| Formula | Symmetry | Case | Theory | ¹⁴N A-tensor eigenvalue of smallest magnitude [MHz] | Intermediate-magnitude principal value of the ¹⁴N hyperfine tensor [MHz] | A(¹⁴N) principal value (largest in magnitude) [MHz] | Part of the ¹⁴N hyperfine constant a_iso due to core-electron spin polarization [MHz] |
|---|---|---|---|---|---|---|---|
| β-Si3N4 | - | O–Mg defect pair (O_i–Mg_Si), charge -1, spin 1/2, about Cs symmetry, nucleus: N with 2 Si at 1.64 to 1.66 Å and 1 Mg at 1.92 Å, 2.75 Å from the atom with the most spin, mean of 2 alike | hybrid DFT (HSE06) | -0.48 | -0.52 | 2.81 | -0.88 |
| ordered Hf0.5Zr0.5O2 | Pc | Ta–N defect pair (Ta_Hf–N_O), polar orthorhombic phase, Hf and Zr in alternate (001) planes, charge -1, spin 1/2, on the O site with 2 Hf and 2 Zr at a mean 2.19 Å, about C1 symmetry, nucleus: N with 1 Ta at 2.03 Å, 2 Zr at 2.09 to 2.19 Å and 1 Hf at 2.21 Å, part of the defect, 2.03 Å from the atom with the most spin | hybrid DFT (HSE06) | -0.15 | -2.90 | -3.85 | 0.10 |
| AlN | - | Li-for-Al substitution (Li_Al), charge -1, spin 1/2, about C3v symmetry, nucleus: N with 4 Al at 1.89 to 1.91 Å, 2.88 Å from the atom with the most spin, mean of 3 alike | hybrid DFT (HSE06) | 1.22 | 1.26 | 8.40 | -2.20 |
| GaN | - | Os-for-Ga substitution (Os_Ga), charge 0, spin 1/2, about Cs symmetry, nucleus: N with 3 Ga at 1.93 to 1.96 Å and 1 Os at 1.98 Å, 1.98 Å from the atom with the most spin | hybrid DFT (HSE06) | -0.93 | -2.06 | 9.30 | -1.46 |
| cubic Y2O3 | Ia-3 | N–N defect pair (N_O–N_O), charge +2, spin 1, about C2 symmetry, nucleus: N with 1 N at 1.27 Å and 3 Y at 2.36 to 2.58 Å, part of the defect and with the most spin, mean of 2 alike | hybrid DFT (HSE06) | -11.5 | 20.0 | 23.0 | -21.2 |
| h-BN | P63/mmc | Si on B's site next to a vacancy of B, at the measured lattice, charge -3, spin 1/2, about C1 symmetry, nucleus: N with 2 B at 1.44 to 1.57 Å and 1 Si at 1.69 Å, part of the defect, 1.69 Å from the atom with the most spin | hybrid DFT (HSE06) | 20.3 | 20.7 | 33.4 | -3.54 |
| sinoite (Si2N2O) | - | N–B defect pair (N_O–B_Si), charge 0, spin 1, about C1 symmetry, nucleus: N with 1 B at 1.56 Å and 2 Si at 1.73 Å, 2.45 Å from the atom with the most spin | hybrid DFT (HSE06) | 5.10 | 5.28 | 15.0 | -3.05 |
| 4H-SiC | - | N–Cl defect pair (N_C–Cl_C), 4H polytype, charge +1, spin 1/2, on the hexagonal site of C and the hexagonal site of C, about C1 symmetry, nucleus: N with 3 Si at 1.75 to 1.78 Å, part of the defect, 5.06 Å from the atom with the most spin | hybrid DFT (HSE06) | 0.17 | 0.23 | 0.38 | 0.01 |